Within Stillinger-Weber (force field), HgZnSe2 in #160 ((0001) plane strained biaxially by -2%) is found to have a strain energy E_s of 7.125 meV atom⁻¹ and a half-trace of the in-plane stress tensor (compression negative) of -2.240 GPa.
Within HSEsol, TaVO5 in #10 ((001) plane strained biaxially by +3%) is found to have a theoretical E_g of 1.8 eV.
Within DFT (PBE), FeB-type TiSi in Pnma (+2% uniaxial strain along [100], other dimensions held) is found to have an average distance from each atom to its closest neighbor of 2.494 Å, a minimum distance from Si to its nearest neighbors of 2.413 Å and a longest Si bond length in the first coordination shell of 2.801 Å.
Within PET-OMAD-S (machine-learned potential), AgCu2Sn in #6 ([001] axis strained uniaxially by +1.2%) is found to have an atomic volume of 15 A^3/atom.
Within MACE-MPA-0 (machine-learned potential), InGaO3 in #161 ([0001] axis strained uniaxially by +1.5%) is found to have a min. optical phonon freq. at Γ (imag. as negative) of 125.5 cm^-1.
La2AgInSb4 in #115 was studied in DFT-LDA, where its electronic density of states near the Fermi level (within about 0.2 eV) equals 0.432 states/eV per atom.
Within RPBE, PbGe2SiS5 in #8 (remark: doubtful: it includes the strain energy of another functional's geometry) is found to have a ΔH_f of -0.2 eV atom⁻¹.
BaCdBiF in P4/nmm was studied in DFT (PBE), where its min. optical phonon freq. at Γ (imag. as negative) equals 22.50 cm^-1.
A sheet of CdBr2 was studied in DFT (PBEsol) (remark: doubtful), where its harmonic mean of the directional hole effective masses equals 0.839 m_0.
AsB3 in #8 was studied in rVV10, where its min. optical phonon freq. at Γ (imag. as negative) equals 188.2 cm^-1.
Within DFT (PBE), CuAlSiSe4 in #82 ((001) plane strained biaxially by -3%) is found to have an atomic volume of 23 A^3/atom.
Within SevenNet-l3i5 (machine-learned potential), LiNbO3-type ZnTiO3 in R3c is found to have a ΔH_f of -2.4 eV atom⁻¹. When ZnTiO3 (R-3) is measured, the formation enthalpy is -309.1 kcal/mol (298 K).